Calculated properties

Crystal	Case	Theory	Remark	Result
6-monolayer-thick MoS$_2$ film with AbA/BcB/CaC/AbA/BcB/CaC stacking order	sites lettered from the bottom, anions in capitals	optB86b-vdW	not checked against measurements	average electrostatic potential at the atoms of layer 2 relative to those of layer 1 (layers numbered from the bottom) -50.2 mV; average electrostatic potential at the atoms of layer 3 relative to those of layer 2 (layers numbered from the bottom) -59.3 mV; average electrostatic potential at the atoms of layer 4 relative to those of layer 3 (layers numbered from the bottom) -59.4 mV; average electrostatic potential at the atoms of layer 5 relative to those of layer 4 (layers numbered from the bottom) -59.5 mV; average electrostatic potential at the atoms of layer 6 relative to those of layer 5 (layers numbered from the bottom) -66.5 mV
5L-WS$_2$ in the AbA/BcB/AbA/CaC/AbA stacking configuration	sites lettered from the bottom, anions in capitals	r2SCAN+rVV10	not checked against measurements	average electrostatic potential at the atoms of layer 2 relative to those of layer 1 (layers numbered from the bottom) -45.9 mV; number of electrons transferred per unit area from layer 1 to layer 2 above it 1.65 ×10¹² cm⁻²; average electrostatic potential at the atoms of layer 3 relative to those of layer 2 (layers numbered from the bottom) 54.8 mV; number of electrons transferred per unit area from layer 2 to layer 3 above it -1.71 ×10¹² cm⁻²; average electrostatic potential at the atoms of layer 4 relative to those of layer 3 (layers numbered from the bottom) 54.4 mV; number of electrons transferred per unit area from layer 3 to layer 4 above it -1.71 ×10¹² cm⁻²
a 5-layer stack of BN in Ab Ca Bc Ca Ab stacking	sites lettered from the bottom, anions in capitals	r2SCAN+rVV10	not checked against measurements	average electrostatic potential at the atoms of layer 2 relative to those of layer 1 (layers numbered from the bottom) -93.9 mV; number of electrons transferred per unit area from layer 1 to layer 2 above it 2.94 ×10¹² cm⁻²; average electrostatic potential at the atoms of layer 3 relative to those of layer 2 (layers numbered from the bottom) -118.7 mV; number of electrons transferred per unit area from layer 2 to layer 3 above it 3.25 ×10¹² cm⁻²; average electrostatic potential at the atoms of layer 4 relative to those of layer 3 (layers numbered from the bottom) 118.7 mV; number of electrons transferred per unit area from layer 3 to layer 4 above it -3.25 ×10¹² cm⁻²
5-layer stack of WSe2 in AbA BcB AbA BcB CbC stacking	sites lettered from the bottom, anions in capitals	r2SCAN+rVV10	not checked against measurements	average electrostatic potential at the atoms of layer 2 relative to those of layer 1 (layers numbered from the bottom) -38.9 mV; number of electrons transferred per unit area from layer 1 to layer 2 above it 1.36 ×10¹² cm⁻²; average electrostatic potential at the atoms of layer 3 relative to those of layer 2 (layers numbered from the bottom) 46.7 mV; number of electrons transferred per unit area from layer 2 to layer 3 above it -1.48 ×10¹² cm⁻²; average electrostatic potential at the atoms of layer 4 relative to those of layer 3 (layers numbered from the bottom) -47.6 mV; number of electrons transferred per unit area from layer 3 to layer 4 above it 1.47 ×10¹² cm⁻²